a-In₀.₅₁Sn₀.₃₅Si₀.₁₄O₁.₇₅ / DFT-r2SCAN (remark: a learned potential made the glass) / static dielectric constant: 13.9